Computed values

(111) surface of silicon with every outermost atom terminated by a single hydrogen atom, etch step (*Si)3Si(OH) + HF(g) → (*Si)2SiF(OH) + *SiH (HF breaking the Si-Si back bond), 1.15 nm² supercell by r2SCAN+rVV10 -> vibrational zero-point correction to ΔE‡ with respect to the pre-reaction adsorption complex -0.13 eV, ΔE_ZPE of the transition state vs. separated reactants -0.05 eV, ΔE_ZPE of adsorption into the pre-reaction state 0.07 eV, ΔZPE of reaction, from isolated reactants to product 0.03 eV
unpassivated, adsorbate-free Si(001) surface, 2×1, reaction SiH3Cl(g) → SiH2Cl* + H* (dissociative adsorption) at neighbouring atoms of two dimers in one row (bare Ge and bare Ge), surface cell area 2.36 nm² by r2SCAN+rVV10 -> ΔE_ZPE of the intrinsic activation barrier (adsorbed state → TS) -0.04 eV, ΔE_ZPE of the TS with respect to the separated reactants -0.03 eV, ZPE(adsorbed state before reaction) − ZPE(separated reactants) 0.01 eV